Calculated properties

Within HSE06 hybrid DFT, a substitutional Li impurity at the Zn site neighboring a substitutional Li impurity at the Zn site in sphalerite zinc monoselenide is found to have a net spin moment (charge 0) of 0 μB and a net spin moment (charge -2) of 0 μB.
A substitutional Ba impurity at the Hf site neighboring a substitutional Sn impurity at the Hf site in monoclinic hafnium dioxide (space group P21/c, monoclinic) was studied in HSE06 hybrid DFT, where its net spin moment (charge -1) equals 1 μB and its net spin moment (charge -2) equals 0 μB.
Within HSE06 hybrid DFT, Be on C's site next to N on C's site in C (space group Fd-3m) is found to have a net spin moment (charge +1) of 2 μB, a net spin moment (charge 0) of 1 μB and a net spin moment (charge -1) of 0 μB.
Within HSE06 hybrid DFT, a substitutional Al dopant neighboring an O interstitial defect in diamond-cubic germanium is found to have a net spin moment (charge -1) of 0 μB.
Within HSE06 hybrid DFT, a substitutional Al impurity at the Zn site neighboring a substitutional Li impurity at the Zn site in wurtzite zinc monoxide (space group P63mc, hexagonal) is found to have a net spin moment (charge 0) of 0 μB.
A substitutional Al impurity at the Si site neighboring a H interstitial defect in orthorhombic disilicon dinitride oxide (space group Cmc21, orthorhombic) was studied in HSE06 hybrid DFT, where its net spin moment (charge +1) equals 1 μB, its net spin moment (charge 0) equals 0 μB and its net spin moment (charge -2) equals 0 μB.
A substitutional Mg impurity at the Si site neighboring a Si monovacancy in 4H-carborundum was studied in HSE06 hybrid DFT (remark: Mg_Si–v_Si(0) can rearrange into a lower defect; Mg_Si–v_Si can rearrange into a lower defect; another spin is within 0.1 eV), where its net spin moment (charge 0) equals 0 μB.
Within HSE06 hybrid DFT, an aluminum–oxygen divacancy in alpha-aluminium oxide (space group R-3c, rhombohedral) (remark: v_Al–v_O(+3) can rearrange into a lower defect; the host may rearrange around v_Al–v_O(+3)) is found to have a net spin moment (charge +3) of 2 μB.